Q: What does r2SCAN give for CuGaRhSe4 [P4122]?
A: The enthalpy of formation is -0.48 eV per atom.